We ran r²SCAN+U ΔSCF on SrAl2S4 in P2_1 and found that its Eu²⁺ Stokes shift is 0.19 eV and its energy separation from the Eu²⁺ 5d level up to the CBM is 1.10 eV.
When ordered Pb3I3.5Br3.5 in C2/m is calculated with r²SCAN+rVV10, the magnetic moment per atom is 0.00 μ_B/atom.
We ran DFT (r2SCAN) on ZrGaSi2 in Cmcm and found that its density is 5.00 g cm⁻³, its E_hull (compound itself excluded from the hull) is 93 meV atom⁻¹, its cohesive energy E_c is 4.88 eV atom⁻¹ and its total DOS at the Fermi energy is 0.34 per eV per atom.
We ran r²SCAN+U on CsCo2O4 in I-4 and found that its enthalpy of formation is -1.17 eV atom⁻¹.
When V2Au4Al2C in P-3m1 is calculated with DFT (r2SCAN), the enthalpy of formation is -0.32 eV atom⁻¹.
We ran RPBE on a (101)-oriented surface of ErOsSi in Pnma and found that its RPBE molecular adsorption energy of N2 is -0.90 eV.
We ran VASP (PBE) on the singly negative NV centre with back-site tin in zinc-blende SiC subjected to a lattice strain of (−2, +2, +2) percent and found that its D value is 1523 MHz and its ZFS parameter E is 78.1 MHz.
When AcCuSe2 in Pnma is calculated with DFT (r2SCAN), the magnetic moment per atom is 0.00 μ_B/atom.
When a crystal of AlSb grown at anion share 0.95 and a temperature of 900 °C, with mercury doping of 10^20.4 per cm³ is calculated with HSE (33% exact exchange) defect energies in mass action, the decimal logarithm of the hole number density per cubic centimetre is 20.15 and the supersaturation Δμ is 0.271 eV.
We ran DFT (r2SCAN) on MgCoSi in P4/nmm and found that its magnetic moment per atom is 0.00 μ_B/atom.
We ran r²SCAN+rVV10 on LiHg4Po5 in I-4 and found that its mean atomic volume is 36.3 Å³ per atom.
We ran DFT (r2SCAN) on a (100)-oriented surface of PdAsS in P2_13 and found that its E_vac − E_F is 5.11 eV.